Calculated properties

Calculations on a vanadium substitutional on Al in ordered In0.25Al0.75P (space group P-43m) (atomically ordered alloy) with DD-RSH-CAM yield a distance from the V atom to its nearest neighbour, P (charge 0) of 2.42 Å, a displacement of the V atom from the lattice site (charge 0) of 0.01 Å, a distance from the V atom to its nearest neighbour, P (charge -1) of 2.48 Å and a displacement of the V atom from the lattice site (charge -1) of 0.11 Å.